Task: estimate the rev-vdW-DF2 result for solid Ru(C5H4Me)2 (molecular crystal, space group P21/c, 4 formula units per primitive cell, hypothetical packing copied from the Fe analogue) (remark: this method missed its lab check on differences between like compounds; melting and decomposition are ignored; this method overstates metal-organics' vapor pressures, on average over tenfold; this functional's sublimation energies depend on the pseudopotentials).
Answer: log₁₀(P_sat/Pa) at 25 °C -0.2, log₁₀(P_sat/Pa) at 75 °C 2.0, log₁₀(P_sat/Pa) at 125 °C 3.7 and solid–vapour equilibrium temperature at 1 Torr 350 K

Q: What does r²SCAN+rVV10//rev-vdW-DF2 give for solid Al(C4H11N)(Me)Cl2 (C4H11N has SMILES CC(C)(C)N) (molecular crystal, space group P212121, 4 formula units per primitive cell) (remark: the same calculation in rev-vdW-DF2 missed its lab check on differences between like compounds; melting and decomposition are ignored)?
A: The log₁₀(P_sat/Pa) at 25 °C is -3.5, the log₁₀(P_sat/Pa) at 100 °C is 0.4, the log₁₀(P_sat/Pa) at 150 °C is 2.2, the log₁₀(P_sat/Pa) at 200 °C is 3.7 and the solid–vapour equilibrium temperature at 1 Torr is 419 K.

Q: What does rev-vdW-DF2 give for solid SiI4 (molecular crystal, space group Pa-3, 8 formula units per primitive cell) (remark: this method missed its lab check on differences between like compounds; melting and decomposition are ignored; this functional's sublimation energies depend on the pseudopotentials)?
A: The log₁₀(P_sat/Pa) at 25 °C is -0.8, the log₁₀(P_sat/Pa) at 50 °C is 0.3, the log₁₀(P_sat/Pa) at 100 °C is 2.1, the log₁₀(P_sat/Pa) at 150 °C is 3.4 and the solid–vapour equilibrium temperature at 1 Torr is 375 K.

Task: estimate the rev-vdW-DF2 result for solid Al2(dmae)2(Me)4 (molecular crystal, space group Pccn, 4 formula units per primitive cell, hypothetical packing copied from the In analogue) (remark: this method missed its lab check on differences between like compounds; melting and decomposition are ignored; this method overstates metal-organics' vapor pressures, on average over tenfold; this functional's sublimation energies depend on the pseudopotentials).
Answer: log₁₀(P_sat/Pa) at 25 °C -3.5, log₁₀(P_sat/Pa) at 75 °C -0.5, log₁₀(P_sat/Pa) at 125 °C 1.8, log₁₀(P_sat/Pa) at 175 °C 3.5 and solid–vapour equilibrium temperature at 1 Torr 408 K

Task: estimate the r²SCAN+rVV10//rev-vdW-DF2 result for solid Mo(C8H10)(CO)3 (C8H10 has SMILES Cc1cccc(C)c1) (molecular crystal, space group P21/m, 2 formula units per primitive cell, hypothetical packing copied from the Cr analogue) (remark: the same calculation in rev-vdW-DF2 missed its lab check on differences between like compounds; melting and decomposition are ignored).
Answer: log₁₀(P_sat/Pa) at 25 °C -3.6, log₁₀(P_sat/Pa) at 75 °C -0.8, log₁₀(P_sat/Pa) at 125 °C 1.2, log₁₀(P_sat/Pa) at 175 °C 2.8 and solid–vapour equilibrium temperature at 1 Torr 424 K

Q: What does r²SCAN+rVV10//rev-vdW-DF2 give for solid Cu2(iPr-amd)2 (molecular crystal, space group C2/c, 4 formula units per primitive cell) (remark: the same calculation in rev-vdW-DF2 missed its lab check on differences between like compounds; melting and decomposition are ignored; a very soft mode may overstate the entropy and pressure)?
A: The log₁₀(P_sat/Pa) at 25 °C is -7.9, the log₁₀(P_sat/Pa) at 150 °C is -0.3, the log₁₀(P_sat/Pa) at 200 °C is 1.6, the log₁₀(P_sat/Pa) at 250 °C is 3.1 and the solid–vapour equilibrium temperature at 1 Torr is 490 K.

Q: What does r²SCAN-D4//rev-vdW-DF2 give for Ga(C2H7N)H3 (solid, SMILES for C2H7N: CNC) (molecular crystal, space group C2/c, 4 formula units per primitive cell) (remark: the same calculation in rev-vdW-DF2 missed its lab check on differences between like compounds; melting and decomposition are ignored; this method overstates metal-organics' vapor pressures, on average over tenfold)?
A: The log₁₀(P_sat/Pa) at -25 °C is -0.2, the log₁₀(P_sat/Pa) at 25 °C is 2.3, the log₁₀(P_sat/Pa) at 75 °C is 4.0 and the solid–vapour equilibrium temperature at 1 Torr is 294 K.

Q: What does rev-vdW-DF2 give for bulk solid ZnCl2 (layered structure, space group P42/nmc, 2 formula units per primitive cell) (remark: this method missed its lab check on differences between like compounds; melting and decomposition are ignored; this functional's sublimation energies depend on the pseudopotentials)?
A: The log₁₀(P_sat/Pa) at 25 °C is -8.9, the log₁₀(P_sat/Pa) at 275 °C is 1.3, the log₁₀(P_sat/Pa) at 325 °C is 2.3, the log₁₀(P_sat/Pa) at 375 °C is 3.1 and the solid–vapour equilibrium temperature at 1 Torr is 591 K.

Task: estimate the PBE0-D4//rev-vdW-DF2 result for bulk solid Nb2Cl10 (molecular crystal, space group C2/m, 3 formula units per primitive cell) (remark: the same calculation in rev-vdW-DF2 missed its lab check on differences between like compounds; melting and decomposition are ignored).
Answer: log₁₀(P_sat/Pa) at 0 °C 1.3, log₁₀(P_sat/Pa) at 25 °C 2.5, log₁₀(P_sat/Pa) at 50 °C 3.4, log₁₀(P_sat/Pa) at 100 °C 4.9 and solid–vapour equilibrium temperature at 1 Torr 290 K

Task: estimate the PBE0-D4//rev-vdW-DF2 result for bulk solid Re(CO)5Br (molecular crystal, space group Pnma, 4 formula units per primitive cell) (remark: the same calculation in rev-vdW-DF2 missed its lab check on differences between like compounds; melting and decomposition are ignored; this method overstates metal-organics' vapor pressures, on average over tenfold).
Answer: log₁₀(P_sat/Pa) at 0 °C -2.2, log₁₀(P_sat/Pa) at 25 °C -0.7, log₁₀(P_sat/Pa) at 50 °C 0.6, log₁₀(P_sat/Pa) at 100 °C 2.6 and solid–vapour equilibrium temperature at 1 Torr 361 K

Task: estimate the rev-vdW-DF2 result for solid CH3BCl5NSi (SMILES CN(B(Cl)Cl)[Si](Cl)(Cl)Cl) (molecular crystal, space group P21/m, 2 formula units per primitive cell) (remark: this method missed its lab check on differences between like compounds; melting and decomposition are ignored; this functional's sublimation energies depend on the pseudopotentials).
Answer: log₁₀(P_sat/Pa) at 0 °C 0.3, log₁₀(P_sat/Pa) at 25 °C 1.5, log₁₀(P_sat/Pa) at 50 °C 2.6, log₁₀(P_sat/Pa) at 100 °C 4.3 and solid–vapour equilibrium temperature at 1 Torr 311 K

Task: estimate the PBE0-D4//rev-vdW-DF2 result for solid Nb(C9H20N3)(NMe2)4 (C9H20N3 has SMILES CCN=C([N-]C(C)(C)C)N(C)C) (molecular crystal, space group P21/c, 4 formula units per primitive cell, hypothetical packing copied from the Ta analogue) (remark: the same calculation in rev-vdW-DF2 missed its lab check on differences between like compounds; melting and decomposition are ignored; this method overstates metal-organics' vapor pressures, on average over tenfold).
Answer: log₁₀(P_sat/Pa) at 25 °C -0.1, log₁₀(P_sat/Pa) at 125 °C 4.1, log₁₀(P_sat/Pa) at 175 °C 5.5, log₁₀(P_sat/Pa) at 225 °C 6.5 and solid–vapour equilibrium temperature at 1 Torr 344 K

Q: What does PBE0-D4//rev-vdW-DF2 give for solid Al(C3H9As)Cl3 (C3H9As has SMILES C[As](C)C) (molecular crystal, space group P21/m, 2 formula units per primitive cell, hypothetical packing copied from the Ga analogue) (remark: the same calculation in rev-vdW-DF2 missed its lab check on differences between like compounds; melting and decomposition are ignored; this method overstates metal-organics' vapor pressures, on average over tenfold)?
A: The log₁₀(P_sat/Pa) at 25 °C is -1.6, the log₁₀(P_sat/Pa) at 50 °C is -0.3, the log₁₀(P_sat/Pa) at 100 °C is 1.9, the log₁₀(P_sat/Pa) at 150 °C is 3.5 and the solid–vapour equilibrium temperature at 1 Torr is 379 K.

Task: estimate the rev-vdW-DF2 result for solid Mo(C5H4tBu)2Br2 (molecular crystal, space group P21212, 2 formula units per primitive cell) (remark: this method missed its lab check on differences between like compounds; melting and decomposition are ignored; this method overstates metal-organics' vapor pressures, on average over tenfold; this functional's sublimation energies depend on the pseudopotentials).
Answer: log₁₀(P_sat/Pa) at 25 °C -9.9, log₁₀(P_sat/Pa) at 225 °C 0.6, log₁₀(P_sat/Pa) at 275 °C 2.0, log₁₀(P_sat/Pa) at 325 °C 3.2 and solid–vapour equilibrium temperature at 1 Torr 551 K

Task: estimate the r²SCAN+rVV10//rev-vdW-DF2 result for solid C6H16F4N2Si (SMILES C[N+]1(C)CC[N+](C)(C)[Si-2]1(F)(F)(F)F) (molecular crystal, space group P21, 2 formula units per primitive cell) (remark: the same calculation in rev-vdW-DF2 missed its lab check on differences between like compounds; melting and decomposition are ignored).
Answer: log₁₀(P_sat/Pa) at 25 °C -7.4, log₁₀(P_sat/Pa) at 150 °C -0.7, log₁₀(P_sat/Pa) at 200 °C 1.0, log₁₀(P_sat/Pa) at 250 °C 2.3 and solid–vapour equilibrium temperature at 1 Torr 516 K

Q: What does rev-vdW-DF2 give for bulk solid Yb(C5H5)3 (molecular crystal, space group P212121, 4 formula units per primitive cell) (remark: this method missed its lab check on differences between like compounds; melting and decomposition are ignored; this method overstates metal-organics' vapor pressures, on average over tenfold; this functional's sublimation energies depend on the pseudopotentials)?
A: The log₁₀(P_sat/Pa) at 25 °C is -4.6, the log₁₀(P_sat/Pa) at 125 °C is 0.4, the log₁₀(P_sat/Pa) at 175 °C is 2.1, the log₁₀(P_sat/Pa) at 225 °C is 3.4 and the solid–vapour equilibrium temperature at 1 Torr is 449 K.